Relaxed structures from a DFT study of Zn on Hf's site in HfZrO4 (P-1)

They can include metastable forms and reference structures, such as a clean host or a free molecule. Learned potentials proposed many of the starting structures, and made any amorphous part.

A periodic cell (Hf11O48ZnZr12, charge +1, net moment 1 μB), relaxed in HSE06 with forces of up to 0.21 eV/Å left:
72
Lattice="-6.0065 5.1987 -5.2178 -6.0416 -5.2094 -5.2139 -3.3502 0.0228 10.493" pbc="T T T"
O -8.573 -0.846 -7.125
Zr -10.307 0.217 -6.663
Hf -7.413 -2.352 -6.309
Hf -7.315 2.829 -6.302
O -9.042 1.708 -6.015
O -10.954 -1.258 -5.318
O -6.397 -3.94 -5.16
O -11.366 1.276 -5.073
O -6.231 1.337 -5.094
O -8.092 3.537 -4.462
O -8.157 -1.686 -4.45
Zn -5.204 -2.666 -4.172
Hf -9.838 -2.824 -4.13
Hf -9.789 2.417 -4.147
Zr -12.064 -0.225 -3.671
Zr -6.929 -0.176 -3.706
O -8.613 0.938 -3.378
O -10.481 -1.349 -2.716
O -5.427 -1.273 -2.697
O -5.306 3.9 -2.717
O -10.938 1.347 -2.503
O -5.785 1.389 -2.497
O -5.791 -3.899 -2.448
O -2.545 -0.925 -1.908
O -7.687 -0.887 -1.801
O -12.752 -0.836 -1.751
O -7.679 4.303 -1.802
Zr -4.263 0.192 -1.551
Zr -9.34 0.224 -1.515
Zr -14.458 0.275 -1.417
Hf -6.442 -2.373 -1.101
Hf -6.474 2.823 -1.077
O -8.15 -3.494 -0.784
O -3.083 1.74 -0.845
O -8.201 1.757 -0.764
O -9.965 -1.283 -0.094
O -4.877 -1.257 -0.115
O -10.487 1.237 0.126
O -5.383 1.275 0.136
O -12.316 -1.663 0.844
O -7.167 -1.721 0.827
O -7.238 3.5 0.821
Hf -8.856 -2.814 1.086
Hf -8.933 2.397 1.139
Zr -10.967 -0.294 1.537
Zr -0.877 -0.179 1.521
Zr -6.015 -0.195 1.555
O -7.739 0.877 1.839
O -2.614 0.915 1.85
O -7.76 -4.327 1.853
O -12.602 1.108 1.872
O -9.522 -1.359 2.534
O -4.439 -1.34 2.523
O -9.528 3.889 2.574
O -10.068 -3.826 2.747
O -10.02 1.36 2.766
O -4.922 1.353 2.754
O -6.729 -0.859 3.538
Zr -3.352 0.236 3.712
Zr -8.434 0.266 3.776
Hf -5.587 -2.487 4.071
Hf -5.543 2.85 4.155
O -7.301 -3.414 4.438
O -7.269 1.796 4.454
O -9.241 -1.147 5.115
O -9.083 3.981 5.185
O -4.311 -1.294 5.272
O -4.418 1.308 5.351
Hf -8.012 2.446 6.358
O -6.572 -2.856 6.705
Zr -5.015 -0.043 6.887
O -6.854 0.818 6.978

A periodic cell (Hf11O48ZnZr12), relaxed in HSE06 with forces of up to 0.42 eV/Å left:
72
Lattice="-6.0065 5.1987 -5.2178 -6.0416 -5.2094 -5.2139 -3.3502 0.0228 10.493" pbc="T T T"
O -8.562 -0.924 -7.042
Zr -10.263 0.215 -6.754
Hf -7.305 -2.408 -6.303
Hf -7.379 2.771 -6.293
O -9.06 1.692 -5.99
O -10.921 -1.296 -5.323
O -6.127 -3.96 -5.165
O -6.263 1.269 -5.088
O -11.344 1.253 -5.016
O -8.119 -1.736 -4.456
O -8.106 3.533 -4.448
Hf -9.801 -2.853 -4.144
Hf -9.761 2.374 -4.097
Zn -4.647 -2.723 -3.975
Zr -11.942 -0.26 -3.661
Zr -6.881 -0.297 -3.7
O -8.567 0.883 -3.363
O -10.48 -1.354 -2.723
O -5.373 -1.365 -2.657
O -5.331 3.827 -2.723
O -10.865 1.33 -2.452
O -5.799 1.325 -2.462
O -5.928 -3.974 -2.341
O -2.538 -0.948 -1.887
O -7.717 -1.008 -1.827
O -12.806 -0.846 -1.764
O -7.678 4.247 -1.842
Zr -9.319 0.212 -1.488
Zr -4.245 0.173 -1.514
Zr -14.641 0.095 -1.449
Hf -6.449 2.826 -1.079
Hf -6.459 -2.422 -1.039
O -2.988 1.644 -0.782
O -8.135 1.688 -0.728
O -8.122 -3.63 -0.561
O -10.05 -1.289 -0.098
O -4.907 -1.291 -0.08
O -10.503 1.28 0.134
O -5.348 1.268 0.132
O -12.356 -1.752 0.842
O -7.283 -1.647 0.8
O -7.242 3.6 0.818
Hf -9.037 -2.722 1.105
Hf -8.925 2.38 1.115
Zr -6.043 -0.205 1.536
Zr -0.832 -0.167 1.538
Zr -11.25 -0.179 1.573
O -12.933 0.858 1.828
O -7.723 0.939 1.853
O -2.543 0.94 1.882
O -7.514 -3.979 2.146
O -9.606 -1.307 2.529
O -4.446 -1.342 2.514
O -9.563 3.885 2.517
O -10.046 -3.879 2.702
O -4.887 1.358 2.742
O -10.062 1.369 2.763
O -6.727 -0.807 3.439
O -7.412 -3.407 3.486
Zr -3.312 0.238 3.727
Zr -8.494 0.226 3.752
Hf -5.516 -2.331 4.097
Hf -5.602 2.807 4.158
O -7.313 1.749 4.459
O -3.988 -1.261 5.105
O -9.183 -1.201 5.111
O -9.138 3.902 5.166
O -4.507 1.28 5.348
O -6.335 -1.788 5.906
Hf -8.045 2.375 6.371
Zr -5.22 -0.273 6.712
O -6.879 0.844 7.052

A periodic cell (Hf11O48ZnZr12, charge -1, net moment 1 μB), relaxed in HSE06 with forces of up to 0.15 eV/Å left:
72
Lattice="-6.0065 5.1987 -5.2178 -6.0416 -5.2094 -5.2139 -3.3502 0.0228 10.493" pbc="T T T"
O -8.557 -0.894 -7.032
Zr -10.272 0.238 -6.751
Hf -7.335 -2.391 -6.288
Hf -7.365 2.802 -6.284
O -9.067 1.718 -5.989
O -10.937 -1.27 -5.328
O -6.199 -3.946 -5.143
O -6.266 1.276 -5.081
O -11.366 1.284 -5.022
O -8.129 -1.726 -4.423
O -8.092 3.511 -4.415
Hf -9.836 -2.818 -4.13
Hf -9.778 2.383 -4.092
Zr -6.892 -0.274 -3.687
Zr -12.043 -0.212 -3.65
O -8.602 0.882 -3.37
O -5.375 -1.359 -2.662
O -10.495 -1.331 -2.709
O -5.331 3.84 -2.726
O -5.814 1.336 -2.466
O -10.907 1.359 -2.44
O -5.939 -3.968 -2.341
O -12.824 -0.903 -1.774
O -7.696 -0.936 -1.801
O -2.532 -0.903 -1.83
O -7.667 4.287 -1.816
Zr -14.597 0.175 -1.465
Zr -9.351 0.214 -1.482
Zr -4.249 0.195 -1.506
Hf -6.457 -2.405 -1.06
Hf -6.458 2.834 -1.078
O -3.037 1.704 -0.789
O -8.188 -3.504 -0.704
O -8.161 1.712 -0.747
O -10.06 -1.261 -0.088
O -4.9 -1.269 -0.075
O -5.368 1.276 0.137
O -10.486 1.294 0.163
O -12.363 -1.737 0.848
O -7.25 -1.687 0.816
O -7.221 3.532 0.817
Hf -8.975 -2.788 1.138
Hf -8.918 2.386 1.13
Zr -6.038 -0.215 1.541
Zr -0.839 -0.155 1.529
Zr -11.24 -0.179 1.577
O -12.923 0.877 1.841
O -2.586 0.919 1.838
O -7.714 -4.227 1.943
O -7.73 0.915 1.85
O -9.593 -1.332 2.535
O -4.442 -1.326 2.519
O -9.568 3.883 2.535
O -4.905 1.368 2.748
O -10.097 -3.852 2.761
O -10.052 1.367 2.785
O -6.753 -0.855 3.426
Zr -3.317 0.252 3.717
Zr -8.493 0.224 3.76
O -7.256 -3.48 4.198
Hf -5.5 -2.315 4.155
Hf -5.582 2.828 4.169
O -7.293 1.722 4.476
O -9.185 -1.2 5.131
O -3.967 -1.241 5.127
O -9.128 3.922 5.163
O -4.487 1.282 5.372
O -6.302 -1.716 5.977
Zn -7.985 -2.681 6.436
Hf -8.05 2.391 6.369
Zr -5.188 -0.23 6.756
O -6.879 0.872 7.075

A periodic cell (Hf11O48ZnZr12, charge -2), relaxed in HSE06 with forces of up to 0.15 eV/Å left:
72
Lattice="-6.0065 5.1987 -5.2178 -6.0416 -5.2094 -5.2139 -3.3502 0.0228 10.493" pbc="T T T"
O -8.545 -0.895 -7.013
Zr -10.255 0.247 -6.747
Hf -7.328 -2.404 -6.273
Hf -7.33 2.832 -6.286
O -9.05 1.737 -5.99
O -10.939 -1.264 -5.32
O -6.325 -3.951 -5.132
O -6.253 1.293 -5.081
O -11.356 1.286 -5.036
O -8.132 -1.735 -4.397
O -8.068 3.497 -4.4
Hf -9.837 -2.827 -4.127
Hf -9.778 2.388 -4.091
Zr -6.881 -0.276 -3.688
Zr -12.051 -0.215 -3.668
O -8.601 0.876 -3.381
O -10.476 -1.351 -2.707
O -5.363 -1.364 -2.679
O -5.325 3.833 -2.719
O -10.916 1.338 -2.45
O -5.813 1.334 -2.475
O -5.933 -3.971 -2.346
O -12.781 -0.879 -1.772
O -7.672 -0.904 -1.785
O -2.509 -0.868 -1.797
O -7.657 4.299 -1.792
Zr -9.359 0.218 -1.486
Zr -4.247 0.193 -1.517
Zr -14.49 0.279 -1.435
Hf -6.452 -2.408 -1.083
Hf -6.454 2.827 -1.077
O -8.217 -3.463 -0.773
O -8.168 1.719 -0.767
O -3.065 1.734 -0.804
O -10.046 -1.268 -0.091
O -4.891 -1.272 -0.081
O -5.373 1.261 0.134
O -10.482 1.275 0.168
O -12.346 -1.738 0.849
O -7.219 -1.729 0.831
O -7.19 3.469 0.832
Hf -8.955 -2.804 1.121
Hf -8.929 2.399 1.126
Zr -6.034 -0.225 1.545
Zr -0.836 -0.147 1.521
Zr -11.222 -0.186 1.586
O -7.772 -4.336 1.812
O -7.746 0.886 1.835
O -2.621 0.879 1.818
O -12.905 0.862 1.882
O -9.588 -1.325 2.522
O -4.46 -1.342 2.523
O -9.562 3.869 2.545
O -10.055 -3.825 2.765
O -10.052 1.367 2.79
O -4.927 1.35 2.751
O -6.765 -0.853 3.442
Zr -3.332 0.224 3.723
Zr -8.497 0.228 3.755
Hf -5.606 -2.376 4.193
Hf -5.567 2.827 4.163
O -7.27 -3.476 4.375
O -7.291 1.74 4.46
O -3.951 -1.255 5.13
O -9.201 -1.181 5.123
O -9.091 3.959 5.163
O -4.484 1.277 5.367
O -6.249 -1.686 6.046
Zn -7.927 -2.731 6.356
Hf -8.036 2.4 6.367
Zr -5.135 -0.226 6.772
O -6.858 0.887 7.079

A periodic cell (Hf11O48ZnZr12, charge -1, net moment 1 μB), relaxed in HSE06 with forces of up to 0.28 eV/Å left:
72
Lattice="-6.0065 5.1987 -5.2178 -6.0416 -5.2094 -5.2139 -3.3502 0.0228 10.493" pbc="T T T"
O -8.549 -0.902 -7.024
Zr -10.262 0.238 -6.746
Hf -7.32 -2.391 -6.281
Hf -7.353 2.802 -6.285
O -9.058 1.719 -5.985
O -10.931 -1.269 -5.32
O -6.166 -3.93 -5.141
O -6.258 1.292 -5.077
O -11.359 1.282 -5.027
O -8.121 -1.729 -4.411
O -8.083 3.514 -4.415
Hf -9.828 -2.818 -4.125
Hf -9.776 2.388 -4.094
Zr -6.885 -0.267 -3.685
Zr -12.038 -0.216 -3.657
O -8.605 0.883 -3.372
O -5.369 -1.356 -2.664
O -10.483 -1.334 -2.704
O -5.325 3.838 -2.725
O -5.806 1.337 -2.465
O -10.922 1.36 -2.437
O -5.925 -3.96 -2.347
O -12.806 -0.882 -1.763
O -7.678 -0.913 -1.784
O -2.531 -0.907 -1.834
O -7.653 4.301 -1.808
Zr -14.592 0.17 -1.475
Zr -9.351 0.218 -1.482
Zr -4.243 0.2 -1.506
Hf -6.452 -2.403 -1.062
Hf -6.451 2.832 -1.076
O -8.162 1.722 -0.756
O -3.024 1.702 -0.782
O -8.195 -3.479 -0.729
O -10.048 -1.264 -0.086
O -4.892 -1.267 -0.075
O -5.361 1.275 0.138
O -10.48 1.289 0.166
O -12.353 -1.736 0.848
O -7.227 -1.713 0.837
O -7.203 3.505 0.826
Hf -8.966 -2.794 1.135
Hf -8.913 2.384 1.131
Zr -6.029 -0.215 1.544
Zr -0.829 -0.153 1.53
Zr -11.221 -0.187 1.583
O -7.731 0.896 1.841
O -2.579 0.913 1.831
O -7.741 -4.281 1.897
O -12.905 0.87 1.856
O -9.583 -1.335 2.535
O -4.427 -1.321 2.523
O -9.575 3.865 2.536
O -4.903 1.364 2.75
O -10.088 -3.855 2.764
O -10.046 1.359 2.79
O -6.738 -0.847 3.438
Zr -3.312 0.254 3.718
Zr -8.485 0.226 3.761
O -7.245 -3.482 4.208
Hf -5.488 -2.306 4.165
Hf -5.571 2.829 4.169
O -7.29 1.736 4.468
O -9.193 -1.176 5.126
O -3.951 -1.237 5.138
O -9.122 3.935 5.161
O -4.484 1.279 5.373
O -6.303 -1.726 5.978
Hf -8.038 2.394 6.37
Zn -7.968 -2.697 6.485
Zr -5.176 -0.235 6.758
O -6.868 0.875 7.075

A periodic cell (Hf11O48ZnZr12, charge +2), relaxed in DD-RSH-CAM with forces of up to 0.18 eV/Å left:
72
Lattice="-6.0065 5.1987 -5.2178 -6.0416 -5.2094 -5.2139 -3.3502 0.0228 10.493" pbc="T T T"
O -8.593 -0.824 -7.152
Zr -10.319 0.228 -6.701
Hf -7.427 -2.323 -6.329
Hf -7.352 2.794 -6.322
O -9.052 1.692 -6.013
O -10.953 -1.236 -5.334
O -6.326 -3.974 -5.209
O -11.354 1.294 -5.055
O -6.226 1.318 -5.092
O -8.146 -1.669 -4.469
O -8.119 3.561 -4.507
Hf -9.778 2.409 -4.153
Hf -9.829 -2.793 -4.127
Zn -5.46 -2.661 -3.999
Zr -6.932 -0.151 -3.695
Zr -12.064 -0.192 -3.645
O -8.577 0.969 -3.351
O -10.513 -1.322 -2.723
O -5.438 -1.246 -2.652
O -5.329 3.91 -2.737
O -10.88 1.359 -2.482
O -5.761 1.397 -2.482
O -5.84 -3.891 -2.42
O -2.561 -0.965 -1.968
O -7.697 4.272 -1.856
O -12.807 -0.883 -1.771
O -7.721 -0.927 -1.829
Zr -9.315 0.229 -1.494
Zr -4.247 0.2 -1.539
Zr -14.546 0.163 -1.437
Hf -6.459 2.843 -1.078
Hf -6.45 -2.345 -1.048
O -3.058 1.729 -0.823
O -8.093 -3.54 -0.675
O -8.145 1.733 -0.717
O -9.989 -1.266 -0.097
O -4.882 -1.241 -0.09
O -10.422 1.28 0.148
O -5.359 1.296 0.156
O -12.307 -1.7 0.831
O -7.198 -1.637 0.81
O -7.266 3.603 0.787
Hf -8.853 -2.78 1.128
Hf -8.883 2.39 1.155
Zr -11.015 -0.259 1.505
Zr -0.893 -0.207 1.51
Zr -5.998 -0.167 1.559
O -12.695 1.023 1.7
O -7.682 0.921 1.903
O -2.566 0.975 1.881
O -7.656 -4.144 2.075
O -9.561 -1.333 2.53
O -4.424 -1.322 2.527
O -9.521 3.934 2.576
O -10.07 -3.835 2.742
O -9.993 1.372 2.771
O -4.886 1.353 2.771
O -6.76 -0.964 3.544
Zr -3.293 0.29 3.714
Zr -8.447 0.251 3.791
Hf -5.435 -2.394 4.035
Hf -5.556 2.843 4.162
O -7.248 1.736 4.487
O -7.022 -3.651 4.712
O -9.244 -1.173 5.123
O -9.115 3.929 5.17
O -4.278 -1.266 5.273
O -4.382 1.329 5.363
O -6.932 -3.162 6.02
Hf -8.008 2.44 6.356
Zr -5.038 -0.006 6.868
O -6.85 0.831 7.008

A periodic cell (Hf11O48ZnZr12, charge +1, net moment 1 μB), relaxed in DD-RSH-CAM with forces of up to 0.18 eV/Å left:
72
Lattice="-6.0065 5.1987 -5.2178 -6.0416 -5.2094 -5.2139 -3.3502 0.0228 10.493" pbc="T T T"
O -8.582 -0.868 -7.138
Zr -10.302 0.216 -6.666
Hf -7.413 -2.354 -6.305
Hf -7.317 2.829 -6.304
O -9.03 1.693 -6.001
O -10.966 -1.258 -5.327
O -6.387 -3.939 -5.156
O -11.352 1.278 -5.068
O -6.22 1.338 -5.087
O -8.166 -1.671 -4.465
O -8.099 3.555 -4.483
Zn -5.214 -2.666 -4.161
Hf -9.782 2.418 -4.152
Hf -9.836 -2.819 -4.128
Zr -12.068 -0.223 -3.674
Zr -6.934 -0.175 -3.707
O -8.599 0.954 -3.36
O -10.497 -1.344 -2.724
O -5.441 -1.264 -2.701
O -5.321 3.902 -2.725
O -10.922 1.342 -2.498
O -5.773 1.387 -2.49
O -5.779 -3.899 -2.444
O -2.553 -0.937 -1.929
O -12.766 -0.854 -1.772
O -7.704 -0.902 -1.822
O -7.694 4.287 -1.829
Zr -4.257 0.195 -1.553
Zr -9.336 0.224 -1.512
Zr -14.446 0.28 -1.409
Hf -6.446 -2.369 -1.105
Hf -6.479 2.825 -1.079
O -8.138 -3.513 -0.766
O -3.074 1.727 -0.826
O -8.19 1.74 -0.747
O -9.979 -1.287 -0.103
O -4.885 -1.258 -0.121
O -10.476 1.237 0.134
O -5.373 1.279 0.143
O -12.321 -1.653 0.826
O -7.177 -1.696 0.803
O -7.257 3.528 0.798
Hf -8.849 -2.81 1.085
Hf -8.932 2.395 1.142
Zr -10.975 -0.296 1.533
Zr -0.877 -0.177 1.516
Zr -6.019 -0.19 1.555
O -7.738 -4.299 1.878
O -7.724 0.898 1.861
O -2.6 0.931 1.866
O -12.605 1.09 1.897
O -9.538 -1.356 2.521
O -4.454 -1.339 2.513
O -9.535 3.899 2.569
O -10.054 -3.833 2.753
O -4.91 1.35 2.76
O -10.006 1.359 2.772
O -6.745 -0.876 3.515
Zr -3.347 0.242 3.703
Zr -8.434 0.265 3.776
Hf -5.59 -2.487 4.062
Hf -5.551 2.846 4.151
O -7.283 -3.429 4.464
O -7.259 1.771 4.475
O -9.25 -1.144 5.111
O -9.091 3.981 5.176
O -4.333 -1.296 5.269
O -4.4 1.307 5.356
Hf -8.009 2.448 6.357
O -6.584 -2.887 6.726
Zr -5.013 -0.036 6.889
O -6.84 0.84 7.004

A periodic cell (Hf11O48ZnZr12), relaxed in DD-RSH-CAM with forces of up to 0.42 eV/Å left:
72
Lattice="-6.0065 5.1987 -5.2178 -6.0416 -5.2094 -5.2139 -3.3502 0.0228 10.493" pbc="T T T"
O -8.573 -0.946 -7.062
Zr -10.258 0.212 -6.752
Hf -7.309 -2.409 -6.3
Hf -7.388 2.768 -6.292
O -9.049 1.671 -5.967
O -10.934 -1.296 -5.329
O -6.118 -3.969 -5.163
O -6.25 1.274 -5.079
O -11.335 1.254 -5.008
O -8.13 -1.721 -4.471
O -8.12 3.547 -4.466
Hf -9.796 -2.853 -4.139
Hf -9.761 2.374 -4.094
Zn -4.648 -2.724 -3.972
Zr -11.951 -0.259 -3.664
Zr -6.89 -0.293 -3.701
O -8.555 0.903 -3.341
O -10.497 -1.351 -2.732
O -5.389 -1.355 -2.662
O -5.346 3.831 -2.733
O -5.781 1.326 -2.455
O -10.851 1.328 -2.445
O -5.916 -3.979 -2.332
O -2.552 -0.968 -1.906
O -7.687 4.235 -1.859
O -7.731 -1.021 -1.847
O -12.828 -0.873 -1.796
Zr -14.645 0.088 -1.454
Zr -9.316 0.212 -1.486
Zr -4.239 0.174 -1.512
Hf -6.453 2.824 -1.082
Hf -6.464 -2.421 -1.044
O -2.975 1.626 -0.757
O -8.125 1.674 -0.711
O -8.114 -3.639 -0.545
O -10.056 -1.295 -0.105
O -4.92 -1.294 -0.09
O -10.491 1.283 0.144
O -5.335 1.269 0.141
O -12.371 -1.725 0.816
O -7.293 -1.631 0.777
O -7.248 3.608 0.797
Hf -9.031 -2.718 1.103
Hf -8.919 2.38 1.115
Zr -6.049 -0.204 1.531
Zr -0.838 -0.169 1.537
Zr -11.25 -0.182 1.575
O -12.91 0.873 1.858
O -7.71 0.958 1.872
O -2.528 0.96 1.905
O -7.502 -3.964 2.163
O -9.616 -1.309 2.523
O -4.46 -1.339 2.507
O -9.58 3.887 2.51
O -10.026 -3.879 2.707
O -10.045 1.367 2.773
O -4.872 1.354 2.752
O -6.743 -0.828 3.41
O -7.394 -3.439 3.506
Zr -3.303 0.24 3.731
Zr -8.488 0.228 3.753
Hf -5.519 -2.326 4.093
Hf -5.604 2.809 4.157
O -7.295 1.724 4.483
O -3.997 -1.258 5.097
O -9.205 -1.191 5.102
O -9.153 3.898 5.153
O -4.496 1.286 5.355
O -6.341 -1.77 5.89
Hf -8.04 2.377 6.371
Zr -5.225 -0.271 6.71
O -6.86 0.869 7.077

A periodic cell (Hf11O48ZnZr12, charge -2), relaxed in DD-RSH-CAM with forces of up to 0.21 eV/Å left:
72
Lattice="-6.0065 5.1987 -5.2178 -6.0416 -5.2094 -5.2139 -3.3502 0.0228 10.493" pbc="T T T"
O -8.56 -0.922 -7.036
Zr -10.247 0.245 -6.745
Hf -7.33 -2.407 -6.271
Hf -7.336 2.833 -6.287
O -9.037 1.715 -5.967
O -10.952 -1.269 -5.329
O -6.315 -3.952 -5.125
O -6.24 1.298 -5.072
O -11.344 1.288 -5.026
O -8.145 -1.713 -4.419
O -8.083 3.52 -4.425
Hf -9.831 -2.827 -4.124
Hf -9.774 2.388 -4.091
Zr -6.887 -0.276 -3.688
Zr -12.057 -0.217 -3.668
O -8.586 0.9 -3.357
O -5.379 -1.355 -2.685
O -10.492 -1.349 -2.716
O -5.341 3.835 -2.73
O -5.796 1.333 -2.467
O -10.9 1.336 -2.441
O -5.919 -3.98 -2.334
O -12.798 -0.903 -1.796
O -7.691 -0.928 -1.81
O -2.526 -0.889 -1.82
O -7.673 4.277 -1.816
Zr -9.352 0.219 -1.486
Zr -4.24 0.195 -1.516
Zr -14.482 0.28 -1.433
Hf -6.456 -2.408 -1.089
Hf -6.46 2.828 -1.079
O -3.052 1.711 -0.778
O -8.202 -3.487 -0.75
O -8.154 1.697 -0.744
O -10.056 -1.271 -0.103
O -4.904 -1.273 -0.091
O -5.36 1.264 0.144
O -10.469 1.276 0.179
O -12.36 -1.714 0.825
O -7.233 -1.705 0.804
O -7.204 3.493 0.808
Hf -8.949 -2.805 1.122
Hf -8.924 2.399 1.126
Zr -6.041 -0.225 1.544
Zr -0.842 -0.146 1.52
Zr -11.226 -0.188 1.588
O -7.754 -4.313 1.836
O -2.605 0.902 1.843
O -12.885 0.881 1.91
O -7.729 0.91 1.859
O -9.602 -1.323 2.513
O -4.477 -1.339 2.514
O -9.581 3.871 2.534
O -10.037 -3.827 2.773
O -4.91 1.346 2.761
O -10.036 1.365 2.799
O -6.784 -0.878 3.417
Zr -3.325 0.222 3.724
Zr -8.491 0.23 3.755
Hf -5.613 -2.376 4.195
Hf -5.572 2.827 4.162
O -7.253 -3.503 4.402
O -7.277 1.717 4.483
O -3.964 -1.259 5.12
O -9.219 -1.174 5.111
O -9.105 3.955 5.152
O -4.471 1.281 5.377
O -6.265 -1.658 6.021
Zn -7.926 -2.733 6.356
Hf -8.031 2.401 6.367
Zr -5.143 -0.224 6.77
O -6.841 0.913 7.104

A periodic cell (Hf11O48ZnZr12, charge -1, net moment 1 μB), relaxed in DD-RSH-CAM with forces of up to 0.13 eV/Å left:
72
Lattice="-6.0065 5.1987 -5.2178 -6.0416 -5.2094 -5.2139 -3.3502 0.0228 10.493" pbc="T T T"
O -8.56 -0.926 -7.046
Zr -10.254 0.233 -6.746
Hf -7.32 -2.395 -6.28
Hf -7.366 2.795 -6.284
O -9.049 1.696 -5.963
O -10.947 -1.27 -5.33
O -6.148 -3.939 -5.142
O -6.246 1.294 -5.067
O -11.349 1.284 -5.019
O -8.132 -1.71 -4.432
O -8.098 3.533 -4.437
Hf -9.825 -2.816 -4.124
Hf -9.775 2.388 -4.092
Zn -4.618 -2.715 -3.988
Zr -6.894 -0.264 -3.686
Zr -12.054 -0.21 -3.657
O -8.592 0.905 -3.348
O -10.504 -1.329 -2.715
O -5.386 -1.342 -2.665
O -5.34 3.843 -2.737
O -5.789 1.339 -2.457
O -10.904 1.362 -2.428
O -5.91 -3.964 -2.338
O -2.545 -0.925 -1.853
O -12.829 -0.912 -1.791
O -7.699 -0.936 -1.811
O -7.664 4.285 -1.831
Zr -14.594 0.161 -1.487
Zr -9.349 0.217 -1.481
Zr -4.237 0.203 -1.502
Hf -6.458 -2.398 -1.062
Hf -6.457 2.832 -1.079
O -3.011 1.683 -0.758
O -8.18 -3.499 -0.71
O -8.15 1.701 -0.735
O -10.057 -1.269 -0.095
O -4.904 -1.267 -0.082
O -5.349 1.277 0.148
O -10.464 1.296 0.177
O -12.368 -1.712 0.826
O -7.24 -1.687 0.812
O -7.217 3.526 0.802
Hf -8.955 -2.799 1.138
Hf -8.903 2.381 1.134
Zr -6.035 -0.216 1.544
Zr -0.833 -0.152 1.525
Zr -11.224 -0.189 1.583
O -7.731 -4.264 1.917
O -12.884 0.889 1.884
O -7.713 0.919 1.868
O -2.561 0.938 1.852
O -9.597 -1.335 2.527
O -4.439 -1.315 2.519
O -9.596 3.869 2.528
O -10.077 -3.861 2.77
O -10.028 1.355 2.8
O -4.885 1.363 2.759
O -6.751 -0.874 3.416
Zr -3.299 0.26 3.717
Zr -8.478 0.223 3.764
O -7.217 -3.52 4.222
Hf -5.484 -2.302 4.164
Hf -5.577 2.831 4.169
O -7.274 1.71 4.492
O -9.211 -1.171 5.118
O -3.96 -1.237 5.127
O -9.139 3.929 5.144
O -4.471 1.283 5.38
O -6.309 -1.704 5.958
Hf -8.034 2.396 6.369
Zr -5.19 -0.232 6.755
O -6.854 0.9 7.101

A periodic cell (Hf11O48ZnZr12, charge +2), relaxed in r2SCAN with forces of up to 0.52 eV/Å left:
72
Lattice="-6.0065 5.1987 -5.2178 -6.0416 -5.2094 -5.2139 -3.3502 0.0228 10.493" pbc="T T T"
O -8.579 -0.838 -7.133
Zr -10.315 0.233 -6.703
Hf -7.422 -2.327 -6.331
Hf -7.339 2.799 -6.322
O -9.033 1.697 -6.017
O -10.944 -1.249 -5.331
O -6.341 -3.966 -5.214
O -11.358 1.307 -5.055
O -6.233 1.329 -5.094
O -8.155 -1.674 -4.469
O -8.132 3.559 -4.511
Hf -9.78 2.409 -4.157
Hf -9.83 -2.794 -4.127
Zn -5.485 -2.667 -3.987
Zr -12.053 -0.196 -3.654
Zr -6.926 -0.156 -3.697
O -8.586 0.975 -3.365
O -10.485 -1.334 -2.722
O -5.299 3.897 -2.738
O -5.419 -1.264 -2.636
O -10.898 1.361 -2.491
O -5.782 1.402 -2.478
O -5.868 -3.893 -2.406
O -2.566 -0.991 -1.968
O -12.781 -0.87 -1.75
O -7.706 -0.934 -1.808
O -7.681 4.263 -1.843
Zr -9.322 0.228 -1.491
Zr -4.253 0.2 -1.53
Zr -14.547 0.176 -1.44
Hf -6.452 2.841 -1.075
Hf -6.45 -2.349 -1.033
O -3.053 1.739 -0.837
O -8.092 -3.534 -0.677
O -8.146 1.745 -0.726
O -9.976 -1.274 -0.094
O -4.879 -1.249 -0.076
O -10.442 1.299 0.146
O -5.368 1.31 0.153
O -12.308 -1.714 0.849
O -7.206 -1.655 0.83
O -7.269 3.588 0.796
Hf -8.87 -2.782 1.126
Hf -8.884 2.392 1.154
Zr -11.006 -0.257 1.515
Zr -0.891 -0.215 1.504
Zr -5.989 -0.172 1.562
O -12.704 1.038 1.708
O -7.701 0.917 1.879
O -2.58 0.974 1.865
O -7.671 -4.145 2.044
O -9.531 -1.347 2.543
O -4.397 -1.338 2.53
O -9.508 3.912 2.567
O -10.1 -3.823 2.738
O -10.018 1.379 2.769
O -4.907 1.362 2.772
O -6.733 -0.952 3.579
Zr -3.305 0.28 3.728
Zr -8.444 0.255 3.796
Hf -5.418 -2.397 4.04
Hf -5.547 2.846 4.161
O -7.249 1.769 4.466
O -7.038 -3.617 4.67
O -9.234 -1.182 5.124
O -9.1 3.922 5.174
O -4.227 -1.263 5.251
O -4.407 1.342 5.357
O -6.934 -3.098 6.034
Hf -8.008 2.439 6.355
Zr -5.053 -0.027 6.853
O -6.888 0.808 6.972
